Q: What does DFT-r2SCAN give for Si: the Si(001) surface with 3 O and 3 H added, structure 06ed01?
A: The energy from the start is -0.67 eV.